DFT results

Compound & Case & Theory & E_HOMO − E_vac (atom side) [eV] & Lowest unoccupied level relative to vacuum on the atom side [eV] \\
\hline
one Ta atom on free-standing monolayer 1H-MoS2 with one S vacancy in the upper face, at 4% biaxial tension & where it lands from above, in a periodic sheet of 80 atoms & r²SCAN+rVV10 & -5.60 & -5.00 \\